Computed values

Compound, Symmetry, Theory, Formation energy [eV/atom], lab value
ordered BaSb0.5As0.5, "P31m, No. 157", r2SCAN, -1.25, -
MgInGaTe4, "P3m1, No. 156", HSEsol, -0.57, -
UNiRuSi2, "P4/nmm, No. 129", r2SCAN, -0.74, -
ZrRh, "Cmcm, No. 63", r2SCAN, -0.85, -
potassium tetraiodopalladate (K2PdI4), "P4/mmm, No. 123", PBEsol, -0.92, -
Ba2Ni3Te2O12, "R3, No. 146", r2SCAN+U, -1.70, -
LuIrBeSi2, "I-4m2, No. 119", PBE, -0.72, -
LuY2O4I, "Cmcm, No. 63", HSE06, -3.36, -
PuMnH8, P-4n2, r2SCAN, -0.17, -
NaMoOCl5, "P1, No. 1", r2SCAN+rVV10, -1.45, -
Cs2MgHfTe4, C222, r2SCAN+rVV10, -1.15, -
AlSiTe3, "R-3, No. 148", HSE06+D3, -0.34, -
chromium diboride (CrB2), "R-3m, No. 166", PBE, -0.42, "CrB2 (hexagonal, P6/mmm): formation enthalpy = -125.5 kJ/mol (298 K)"
Sc4BeSi5, "P4/m, No. 83", r2SCAN, -0.60, -
Ti7Mo2Al3, "I4/mmm, No. 139", r2SCAN, -0.31, -
bismuth(III) arsenate (BiAsO4), "P2_1/m, No. 11", r2SCAN, -1.42, BiAsO4 (phase not stated): formation enthalpy = -795.21 kJ/mol (298.15 K)